Computed values

r²SCAN+rVV10 gives CaGa2Br4 (C2/m) a distance to the next valence band of 0.76 eV.